Calculated properties

Crystal; Space group; System; Method; Remark; Result
hydroxylated (-111) face of monoclinic-phase ZrO2 bearing 4.5 bridging OH groups per square nanometer; -; "surface O atom (bonded to 3 Zr, and to Zr of the adsorbate; 1.0 Å below the adsorbate-free surface's top heavy atom) beside the adsorbed product of the step O-Zr(NMe2)3* → O-Zr(NMe2)(NMeCH2)* + HNMe2 (earlier: Zr(NMe2)4 binds at O-H and loses NMe2 as HNMe2), coverage 0.75 per nm²"; r2SCAN+rVV10; the product may have lower forms; "length of the shortest oxygen–zirconium bond 2.22 Å; largest bonded O–Zr distance 2.38 Å; d(O–Zr_ads) 2.05 Å"
Mo5Si3; I4/mcm; W5Si3-type structure, in tension along [100], other stresses relaxed; r2SCAN meta-GGA; -; "volume change at 15% tensile strain 6.5 %; volume change at 17.5% tensile strain 7.6 %; volume change at 20% tensile strain 8.7 %; volume change at 22.5% tensile strain 9.8 %"
interstitial O near the interface of amorphous SiO2 on amorphous InGaZnO4; -; 5.7 Å into the amorphous InGaZnO4 from interface 1, bonded to 1 In + 1 O + 1 Zn at charge +2, bonded to 2 Ga + 1 In + 1 Zn at charge -2, Fermi level at the VBM of amorphous InGaZnO4, against O2 molecules; r2SCAN meta-GGA; "one site in one model; the defect moves or rebonds away from this site; not checked against measurements"; "formation energy (q = 0) 1.12 eV; formation energy (q = -1) 2.40 eV"
gaseous AlMe2(NiPr2); -; name: (diisopropylamido)dimethylaluminium; binary-encounter-Bethe (BEB) theory on G0W0 levels//ωB97X-D3(BJ); not checked against measurements; "total cross section for ionization by electron impact at 70 eV 30.2 Å²; total cross section for ionization by electron impact at 100 eV 29.0 Å²; total cross section for ionization by electron impact at 200 eV 22.6 Å²; total cross section for ionization by electron impact at 500 eV 13.0 Å²; total cross section for ionization by electron impact at 1000 eV 7.85 Å²"
monoclinic hafnium oxide; -; Nb_Hf–C_O center, charge 0, spin 1/2, on the O site with 4 Hf at a mean 2.20 Å, about C1 symmetry, nucleus: C with 1 Nb at 2.00 Å and 3 Hf at 2.26 to 2.37 Å, part of the defect and with the most spin; r2SCAN on HSE06 geometries; "this charge is never the stable one; in a test radical the isotropic part was over 25% off the all-electron value"; "¹³C Fermi contact term a 81.2 MHz; ¹³C anisotropic hyperfine parameter b (A∥ = a + 2b) 58.3 MHz"
a Ge dangling bond (backed by three Ge) near the interface of GeO2 on Ge(001); -; 1.5 Å into the Ge from interface 2, total charge 0, reaction: Ge• + H2O → Ge-OH + H; HSE06 hybrid DFT; "one path at one site in one model; the end is hardly a minimum; the climb out of an intermediate well exceeds this barrier; more than one step, with one saddle converged; not checked against measurements"; barrier height for the reverse reaction 0.01 eV
O vacancy with 2 N in place of 2 O beside it near the interface of Al2O3 on Si(001); -; 0.2 Å into the amorphous Al2O3 from interface 1, the upper (001) face of Si against Al2O3; HSE06 hybrid DFT; "one site in one model; a metastable level; includes a wider rearrangement of the stack; its rebonding leaves an atom further out short of a bond; this method missed its lab check"; (-1/-2) charge transition level above the Si VBM 0.07 eV
amorphous 2:1:1 indium-gallium-zinc oxide; -; "O atom (bonded to 3 Ga; 3.27 Å from the defect) at an O vacancy holding one H (charge -1; as H on metal; the missing O was bonded to 1 In, 1 Ga and 1 Zn; nearest metals Zn at 1.5 Å, Ga at 1.8 Å, In at 2.0 Å, Ga at 2.7 Å and Zn at 3.5 Å)"; LAK on r2SCAN geometries; "such values missed their lab check; a learned potential made the glass; the structure isn't a minimum in HSE06; it may ionize in a larger cell; metals trap two of the electrons, and in HSE06 such forms are almost never as stable as charge +1"; nuclear quadrupole coupling constant C_Q of ¹⁷O 3.79 MHz
Ti (titanium); P63/mmc; scandium diffusing by the vacancy mechanism, on Ti's site, paired with a vacancy of Ti; r2SCAN meta-GGA; a structure wasn't relaxed in its final electronic state; "transition-state scandium magnetic moment 0.01 Bohr magnetons; relaxation volume ΔV_rel at the transition state -1.5 Å³; minimum Sc-Ti distance at the transition state 2.85 Å"
H loss from adsorbed CH3OH to give CH3O* and H* on Mo(321) after preadsorption of 2.4 C5H5 per nm²; -; 1.67 nm² cell; optB88-vdW//rev-vdW-DF2; "not checked against measurements; the layer has a lower arrangement that the search missed"; energy of reaction with all species adsorbed separately -1.71 eV
orthorhombic Hf0.5Zr0.5O2(100) on amorphous SiO2; -; "O atom (bonded to 3 Si at 1.80 to 1.86 Å; 4.7 Å from the defect's centre; 4.7 Å into the amorphous SiO2 from the other interface) at an O vacancy (charge +2; 4.6 Å into the amorphous SiO2 from the interface) in a stack"; PBEsol ΔSCF on HSE06 geometries; "atoms' shifts narrowly missed their lab check; one small model of the interface; the alloy is an ordered stand-in; atoms move off their sites; includes this model's interface dipole"; core-hole screening contribution to the O 1s BE shift, referenced to the average over interior sites of defect-free o-Hf0.5Zr0.5O2 1.10 eV
In-Zn-O in the amorphous phase (In:Zn at. ratio 5:1); -; "In atom (bonded to 6 O; 3.89 Å from the defect) at interstitial H (charge -1; as H on metal; nearest metals In at 1.9 Å, In at 2.0 Å, Zn at 2.7 Å, In at 3.2 Å and In at 3.4 Å)"; r2SCAN meta-GGA; "not checked against measurements; a learned potential made the glass; usually not the lowest form at this charge; without the cell's charged background, about 0.2 eV higher per unit of positive charge; with the core hole its sign may differ"; "initial-state In 1s binding energy relative to the average for indium in the defect-free film -0.24 eV; In 1s binding energy shift without final-state effects, relative to the same atom in the absence of the defect 0.17 eV"
Hf(HN(CH3)2)(N(CH3)2)CpN adsorbed on Hf/N-terminated HfN(100); -; -; rev-vdW-DF2; "this method missed its lab check; some starts fell apart, so it may be short-lived"; E_f (vs. Hf(s), CH4(g), NH3(g), H2(g)) 4.62 eV
ordered In0.5Al0.5P; P-4m2; point defect Ca_Al, in the growth that favours it most, with chemical potentials relative to the elements of -2.4 eV for Ca and -1.25 eV for Al; r2SCAN with HSE06 band edges; "not converged with the cell's size; not checked against measurements"; "formation energy (charge 0, Fermi level at VBM) 2.29 eV; formation energy (charge -1, Fermi level at VBM) 2.59 eV; formation energy with the Fermi level at midgap 1.46 eV"
ZrCl4 adsorbed on hydroxylated tetragonal SrTiO3(001), SrO-terminated, with 3.3 OH bridging two Sr and 3.3 lattice OH per nm²; -; coverage 0.83 per nm², intact; r2SCAN+rVV10; "the real surface's reconstruction is left out; the surface is metastable, as it has a lower form; a bond of the surface opens"; "shortest adsorbate–surface Cl–Sr distance 2.91 Å; shortest adsorbate–surface Zr–O distance 2.03 Å; largest Δd(Zr-Cl) on adsorption 0.196 Å"
gaseous MoCpCl(CO); -; name: carbonylchloro(cyclopentadienyl)molybdenum; binary-encounter-Bethe (BEB) theory on Hartree-Fock orbitals with an ωB97M-V threshold; not checked against measurements; k_iz (Maxwellian, T_e = 2 eV) 8.6e-16 m³/s